{"formula": "bare Al(111) substrate", "case": "ordered monolayer of the phosphonic acid C11H25O3P (R-PO(OH)2 → RPO3H* + ½ H2, R = undecyl), 4.84 × 10¹⁴ molecules/cm², 1 per cell", "xc": "rev-vdW-DF2", "number of gauche bonds in the tails [per cell]": 0, "mean number of bonds to the surface [per molecule]": 2, "mean bond length from the molecule's O to the surface's Al [Å]": 1.96}
{"formula": "bare Ta(110) substrate", "case": "ordered monolayer of the amine C18H39N (R-NH2 → RNH2*, R = octadecyl), 5.21 × 10¹⁴ molecules/cm², 2 per cell", "xc": "rev-vdW-DF2", "number of gauche bonds in the tails [per cell]": 0, "mean number of bonds to the surface [per molecule]": 1, "mean bond length from the molecule's N to the surface's Ta [Å]": 2.35}
{"formula": "bare rutile GeO2(110)", "case": "ordered monolayer of the phosphonic acid C12H27O3P (R-PO(OH)2 → RPO3H* + H*, R = dodecyl, H* on a surface anion), 2.8 molecules per nm², 1 per cell", "xc": "rev-vdW-DF2", "remark": "sensitive to the slab's thickness", "number of gauche bonds in the tails [per cell]": 0, "mean number of bonds to the surface [per molecule]": 2, "mean bond length from the molecule's O to the surface's Ge [Å]": 1.98}
{"formula": "bare (001)-oriented monoclinic HfO2 surface", "case": "ordered monolayer of the carboxylic acid C12H24O3 (R-COOH → RCOO* + H*, R = 11-hydroxyundecyl, H* on a surface anion), 3.79 × 10¹⁴ molecules/cm², 1 per cell", "xc": "rev-vdW-DF2", "remark": "includes a rearrangement of the surface", "number of gauche bonds in the tails [per cell]": 0, "mean number of bonds to the surface [per molecule]": 3, "mean bond length from the molecule's O to the surface's Hf [Å]": 2.34}
{"formula": "hydroxylated wurtzite ZnO(0001), with 5.6 bridging OH per nm²", "case": "ordered monolayer of the silanetriol C10H7F17O3Si (O-H* + R-Si(OH)3 → O-Si(OH)2R* + H2O, R = 1H,1H,2H,2H-perfluorodecyl), 2.22 molecules per nm², 2 per cell", "xc": "rev-vdW-DF2", "remark": "the polar slab has an unscreened field; the silanes aren't cross-linked; protons moved, so the layer isn't quite the equation's product; includes a rearrangement of the surface", "number of gauche bonds in the tails [per cell]": 0, "mean number of bonds to the surface [per molecule]": 2.5, "mean bond length from the molecule's Si to the surface's O [Å]": 1.66, "mean bond length from the molecule's O to the surface's Zn [Å]": 1.98}
{"formula": "clean rutile TiO2(110) slab", "case": "ordered monolayer of the amine C4H11N (R-NH2 → RNH2*, R = butyl), 3.49 × 10¹⁴ molecules/cm², 2 per cell", "xc": "rev-vdW-DF2", "remark": "sensitive to the slab's thickness", "number of gauche bonds in the tails [per cell]": 0, "mean number of bonds to the surface [per molecule]": 1, "mean bond length from the molecule's N to the surface's Ti [Å]": 2.31}